When the first intermediate in the wet etching of silicon nitride by H$_{2}$PO$_{4}$⁻(aq), modeled as Si-N bond breaking in the Si(NHSiH$_{3}$)(NH$_{2}$)$_{2}$-NHSiH$_{3}$ cluster (3 further explicit waters, etchant at 1 mol/L, associative path; at this point: adduct) is calculated with B3LYP-D4/C-PCM, the interatomic distance r(Si-N) for the bond to the departing group is 1.755 Å, the new-bond length d(Si–O) is 1.781 Å and the new bond–leaving group bond angle is 92 deg.

When Ru migration by the vacancy mechanism in TiSi in Pnma (on Ti's site, paired with a vacancy of Ti, axes b < c < a) is calculated with DFT-r2SCAN (remark: this method missed its lab check), the activation energy for diffusion with a frozen-in vacancy concentration is 2.78 eV.

When the reaction AlH(NiPr$_{2}$)(g) + e⁻ → AlH⁺(g) + NiPr$_{2}$(g) + 2e⁻ is calculated with CCSD(T)//ωB97X-D3(BJ) (remark: not checked against measurements), the thermodynamic threshold energy at 0 K is 10.71 eV.

We ran ωB97M-V//ωB97X-D3(BJ) on the homogeneous gas-phase protolytic reaction between TaF$_{3}$I$_{2}$ and HI producing TaF$_{2}$I$_{3}$ and HF and found that its ratio of the Eckart tunneling-corrected to the uncorrected rate constant for the highest TS at 100 °C is 1.2, its ratio of the Eckart tunneling-corrected to the uncorrected rate constant for the highest TS at 200 °C is 1.1, its ratio of the Eckart tunneling-corrected to the uncorrected rate constant for the highest TS at 300 °C is 1.1 and its ratio of the Eckart tunneling-corrected to the uncorrected rate constant for the highest TS at 400 °C is 1.

We ran r2SCAN+rVV10 on the etch step HF(g) → F (on 1 La) + H (on 1 O) (HF splitting its H-F bond, starting over La and O) on hexagonal La$_{2}$O$_{3}$, clean (0001) surface (1.20 nm² surface cell) (remark: not checked against measurements; other bonds change too) and found that its energy change for the same dissociation from isolated reactants to the lowest-energy product found, in any bonding arrangement is -1.64 eV.

We ran PBEsol on HSE06 geometries on a missing O atom neighboring Be replacing Ga ($\mathrm{v_{O}}$–$\mathrm{Be_{Ga}}$) in beta-gallium(III) oxide (charge 0, spin 1/2, on the Ga site with 4 O at a mean 1.84 Å and the O site with 3 Ga at a mean 1.91 Å, about Cs symmetry, nucleus: Ga with 4 O at 1.83 to 1.86 Å, 3.31 Å from the atom with the most spin, mean of 2 alike) (remark: this charge is never the stable one; the isotropic part lacks core polarization) and found that its gallium-69 contact hyperfine constant is 104 MHz and its anisotropic part (A∥ − a$_{iso}$)/2 of the ⁶⁹Ga hyperfine interaction is 1.38 MHz.

When the reaction of [Sc(H$_{3}$SiO$_{4}$)(H$_{2}$O)$_{5}$]²⁺ with H$_{3}$SiO$_{4}$⁻ in water to give [Sc(H$_{3}$SiO$_{4}$)$_{2}$(H$_{2}$O)$_{4}$]⁺ and H$_{2}$O (ligand, in any protonation state: silicate) is calculated with r2SCAN-D4/SMD//B3LYP-D4 with no outer waters (remark: the same calculation in ωB97M-V/SMD missed its lab check; the method's mean absolute error on like measurements is 10.1 log units), the log K for binding at 25 °C is 16.0.

We ran LAK ΔSCF on r2SCAN geometries on a Ti atom (bonded to 2 C at 2.08 to 2.09 Å, 1 O at 2.08 Å and 2 Al at 2.86 to 2.91 Å; bonded to the added O; 2.1 Å into the electrode from the electrode's other outer plane) at interstitial O (4.0 Å into the electrode from the electrode's outer plane) in a stack of amorphous HfO2 between Ti3AlC(001) electrodes (remark: atoms' shifts narrowly missed their lab check; one small model of the interface; the stack's own moments are left out) and found that its Ti 2p3/2 BE (vs. E$_{F}$, calibrated to one measured line) is 454.45 eV and its Ti 2p core-level shift relative to the mean binding energy inside the defect-free electrode is 0.28 eV.

We ran r2SCAN with HSE06 band edges on a P interstitial ($\mathrm{P_{i}}$) in α-aluminum oxide (remark: a lower state may be missing; the guest may have taken a host atom's site; the host's gap may be too narrow) and found that its (3-/1-) CTL above the VBM is 6.24 eV and its (3-/1-) CTL below the CBM is 1.87 eV.

We ran ωB97X-V on the saddle point for gas-phase formation of W(SiF$_{2}$CH$_{3}$)(CH$_{3}$)$_{5}$ from W(CH$_{3}$)$_{6}$ and SiF$_{2}$ by insertion (singlet reaction channel) and found that its W-C distance (breaking bond) is 2.17 Å, its W–C Mayer BO (bond being broken) is 1.01, its distance between the W and Si atoms of the bond being made is 3.28 Å, its Mayer bond order of the incipient W···Si bond is 0.35, its distance between the Si and C atoms of the bond being made is 2.84 Å and its Mayer bond order of the incipient Si···C bond is 0.10.

We ran transition-state theory on RPBE//r2SCAN+rVV10 on the etch step (*N)(*O)2Si(NH2) + HF(g) → (*N)(*O)2SiF + NH3(g) (HF replacing NH2) on amorphous Si2N2O with 1.7 NH2, 3.4 OH and 3.4 NH per nm² (at the Si that starts bonded to O at 1.63, O at 1.64, N at 1.71 and N at 1.72 Å, whose 1.71 Å bond breaks, 1.18 nm² cell) (remark: r2SCAN+rVV10 missed its lab check on barriers; its edge-sharing tetrahedra may be unusually reactive; one patch of a glass that a learned potential made; one site of one small amorphous model; the surface is metastable, as it has a lower form) and found that its log10(r/s⁻¹) for barrier crossing per vacant site from the gas at 1 Torr and 250 °C is 0.0, its log10(r/s⁻¹) for barrier crossing per vacant site from the gas at 1 Torr and 600 °C is 0.9, its log10(k/s⁻¹) for barrier crossing from the adsorbed state at 25 °C is -0.6, its log10(k/s⁻¹) for barrier crossing from the adsorbed state at 250 °C is 5.3 and its log10(k/s⁻¹) for barrier crossing from the adsorbed state at 600 °C is 8.4.

We ran r2SCAN ΔSCF on r2SCAN+rVV10 geometries on a C atom (in C7H12HfNO; bonded to H, 2 C and Hf; one of 5 alike) of the adsorbed product of the step O-Hf(C5H5)(NMe2)2* + H2O → O-Hf(C5H5)(NMe2)(OH)* + HNMe2 (earlier: HfCp(NMe2)3 binds at O-H and loses NMe2 as HNMe2) on a-HfO$_{2}$ with OH coverage of 6.7 nm⁻² (coverage = 0.84/nm2) (remark: its lab check passed, but had no case like this; one small patch, and a learned potential made the glass; the product may have lower forms) and found that its C 1s core ionization energy (relative to the vacuum level of the surface with no adsorbate, calibrated using one experimental peak) is 289.27 eV.